| Crystal | Space group | Case | observed | Functional | Remark | Highest optical phonon frequency at Γ [cm^-1] |
|---|---|---|---|---|---|---|
| Ag2PbS4Sr | I-42m | -1.5% uniaxial strain along [100] | - | PET-MAD-S 1.6 (machine-learned potential) | without LO-TO splitting | 325 |
| SrLu2Se4 | Fd-3m | - | - | r2SCAN meta-GGA | without LO-TO splitting | 201 |
| Al4InN2P3 | R3m | - | - | r2SCAN meta-GGA | without LO-TO splitting | 748 |
| Al6As5P | P-4m2 | at 3 GPa | - | r2SCAN meta-GGA | without LO-TO splitting | 457 |
| O2Ru | P4_2/mnm | -0.75% biaxial strain in the (001) plane | unstrained O2Ru (rutile, P42/mnm): highest zone-centre phonon = 716 cm⁻¹ (single crystal, B2g, highest of Raman-active modes only, Raman scattering) | PET-OMat-S (machine-learned potential) | without LO-TO splitting | 693 |
| AlCuPt2 | P4/mmm | - | - | r2SCAN meta-GGA | without LO-TO splitting | 255 |
| Ba3Lu2O7 | I4/mmm | - | - | r2SCAN meta-GGA | without LO-TO splitting | 537 |
| Al2As4In4NSb | Pm | +0.5% uniaxial strain along [100] | - | r2SCAN meta-GGA | without LO-TO splitting | 492 |
| Ta2NbAsP2 | Amm2 | -1% uniaxial strain along [001] | - | HSE06 hybrid DFT | without LO-TO splitting | 386 |
| AlBrI2 | P-1 | - | - | r2SCAN+D3(BJ) | without LO-TO splitting | 437 |
| CaCuGa2Si | Imm2 | - | - | PET-OMat-S (machine-learned potential) | without LO-TO splitting | 345 |
| YZnIn5 | P4/mmm | - | - | PET-OMAD-S (machine-learned potential) | without LO-TO splitting | 170 |
| AsF4O4Sb3 | P1 | - | - | r2SCAN+D3(BJ) | without LO-TO splitting | 754 |
| Cu5TeY | P4/mmm | - | - | DFT (PBEsol) | without LO-TO splitting | 214 |
| As2CaLaPd2 | P-3m1 | +3.6% uniaxial strain along [11-20] | - | r2SCAN meta-GGA | without LO-TO splitting | 214 |
| HfLi2Na2O4 | C2/m | - | - | PET-OMat-S (machine-learned potential) | without LO-TO splitting | 620 |